Calculated properties

[r2SCAN+rVV10 shifted to the HSE06 gap] barium antimonide (BaSb) [P-6m2]: n(589 nm) = 3.17